Simulation summary

1. diamond cubic Si, fluorine–vacancy complex (F_i–Va_Si), spin state with total moment 1 μB for defect charge 0 and 2 μB for defect charge -1: DD-r2SCAN (remark: the spin is unsure) E(0/-) - E_VBM 0.88 eV, E_CBM - E(0/-) 0.27 eV
2. wurtzite GaN, vacancy–cadmium complex (Va_N–Cd_Ga), spin state with total moment 1 μB for defect charge +1 and 0 μB for defect charge 0: HISS (remark: one charge is never the lowest (negative U); this method missed its lab check) E(+/0) - E_VBM 1.03 eV, E_CBM - E(+/0) 3.03 eV
3. bromellite (BeO), interstitial cobalt (Co_i): r2SCAN with HSE06 band edges (remark: a lower state may be missing; the guest may have taken a host atom's site; less sure for a partly filled d or f shell; an unsure finite-size correction; the host's gap may be too narrow) E(3+/2+) - E_VBM 1.80 eV, E_CBM - E(3+/2+) 7.77 eV
4. β-Si3N4, osmium substituting for silicon (Os_Si), spin state with total moment 1 μB for defect charge +1 and 0 μB for defect charge 0: DD-r2SCAN E(+/0) - E_VBM 2.02 eV, E_CBM - E(+/0) 4.93 eV
5. CuAu-ordered GaAlAs2 (space group P-4m2), interstitial O, an ordered alloy: hybrid DFT (HSE06) (remark: a lower state may be missing; this method missed its lab check) E(0/2-) - E_VBM 1.17 eV, E_CBM - E(0/2-) 0.67 eV
6. cubic BN, iron substituting for boron (Fe_B), lowest-energy configuration for each charge state: hybrid DFT (HSE06) (remark: not checked against measurements) E(+/0) - E_VBM 1.52 eV, rate of change with pressure of E_T − E_V for the (+1/0) level 17 meV/GPa, ∂(E_CBM − ε(+1/0))/∂P -13 meV/GPa
7. low quartz (SiO2), interstitial chromium (Cr_i): r2SCAN with HSE06 band edges (remark: a lower state may be missing; less sure for a partly filled d or f shell; an unsure finite-size correction; the host's gap may be too narrow) E(2+/+) - E_VBM 3.79 eV, E_CBM - E(2+/+) 4.01 eV
8. cubic CaF2 (space group Fm-3m), hydrogen–oxygen complex (H_i–O_F), lowest-energy configuration for each charge state: hybrid DFT (HSE06) (remark: not checked against measurements) E(+/0) - E_VBM 1.98 eV, rate of change with pressure of E_T − E_V for the (+1/0) level -22 meV/GPa, ∂(E_CBM − ε(+1/0))/∂P 98 meV/GPa